Calculated properties

r2SCAN+D3(BJ) gives a sheet of CdHgTe2 (P21/c) (3 layers) an E_vac − E_CBM of 4.52 eV.

r2SCAN gives Mg7Ba6 (R-3m) an electronic density of states near the Fermi level (within about 0.4 eV) of 0.988 states/eV per atom.

PBEsol predicts that the (110) facet of Ta2CN (Cmc21) (8.2 Å thick layer) has a work function of 3.08 eV.

HSE06 gives neutral antisite scandium on the indium sublattice (site 3 of 3) in Ga3In3Sc2N8 (P3m1) (periodic cell with 48 atoms) a theoretical width of the largest electronic gap close to E_F of 1.846 eV and a theoretical gap between the highest occupied and lowest unoccupied levels of 1.846 eV.

r2SCAN predicts that a neutral titanium vacancy defect in AlNi2Ti (P63/mmc) (periodic cell with 32 atoms) has an average outward displacement of the defect's nearest neighbors of 0.024 Å and a maximum displacement of a host atom from its unrelaxed position of 0.102 Å.

GAM gives zinc replacing magnesium in SnMnMg (P4/nmm) (1 out of 8) an electronic density of states near the Fermi level (within about 0.4 eV) of 0.573 states/eV per atom, a spin polarization near the Fermi level of -38.54 %, a net spin magnetic moment per cell of 30.01 μ_B and a maximum local spin moment of 3.799 μ_B.

HSE06+D3(BJ) predicts that a neutral Hf interstitial in HfZrTaS6 (P312) (27-atom cell) has an electronic density of states near the Fermi level (within about 0.4 eV) of 0.309 states/eV per atom.

HSE06 predicts that tin replacing antimony (site 4 of 6) in a sheet of Sb2SSeTe (1 out of 18) (remark: doubtful: the cells may differ in a second way, such as a distortion that only some of them made, so their differences needn't come from the stated change) has a substitutional energy of -0.37 eV.